Computed values

According to HSE06 hybrid DFT, the Mg–Zr complex (Mg_In–Zr_In) in bixbyite indium sesquioxide in Ia-3 (charge +1, spin 1/2, on the In site with 6 O at a mean 2.18 Å and the In site with 6 O at a mean 2.19 Å, about C1 symmetry, nucleus: In with 6 O at 2.12 to 2.29 Å, 2.29 Å from the atom with the most spin) (remark: the isotropic part lacks core polarization) has a ¹¹⁵In isotropic hyperfine constant of -50.1 MHz and a ¹¹⁵In dipolar hyperfine coupling T (A∥ = A_iso + 2T) of -2.27 MHz.